Simulation summary

| Crystal | Symmetry | Method | Formation energy [eV/atom] |
|---|---|---|---|
| orthorhombic K₂AgSb | No. 63 | HSE06 | -0.5 |
| monoclinic LaY₂Fe₃Si₆ | No. 12 | HSE06 | -0.3 |